Calculated properties

## stannous sulfide [Fm$\bar{3}$m], constrained to the SnSe lattice
r2SCAN+SOC results
remark: doubtful: so small a gap may close between the k-points
computed band gap E$_{g}$: 0.1 eV
lab value: unstrained SnS (orthorhombic): band gap 1.09 eV (indirect, bulk)